Computed values

- m-lanthanum orthovanadate: evGW0 from r2SCAN Eg^dir (evGW₀) 6.36 eV
- BeHfGe in P63/mmc: r2SCAN G 112 GPa, modulus of elasticity 268 GPa